Calculated properties

We ran harmonic transition-state theory on optB88-vdW//rev-vdW-DF2 on the reaction CH3CH2OH* → CH3CHOH* + H* on Ru(0001) precovered with 2.9 tmm per nm² (1.02 nm² cell, tmm: trimethylenemethane) (remark: the same calculation in rev-vdW-DF2 missed its lab check on clean surfaces' barriers) and found that its log10 of the forward rate constant in s⁻¹ at 200 °C is -4.3, its log10 of the forward rate constant in s⁻¹ at 300 °C is -1.7, its log10 of the forward rate constant in s⁻¹ at 400 °C is 0.2, its log₁₀(k_−1/s⁻¹), reverse step, per site with θ = 1 for each reacting adsorbate, T = 300 °C is 5.7 and its log10 of the reactive sticking probability at 300 °C, assuming no blocking by the layer is -13.8.